Simulation summary

Task: estimate the GGA-PBE result for orthorhombic Cr2PtAu (Pmmm).
Answer: ΔH_f -0.12 eV atom⁻¹

Task: estimate the r2SCAN+rVV10 result for Lu2SnTe4 (P2/c).
Answer: ΔH_f -1.15 eV atom⁻¹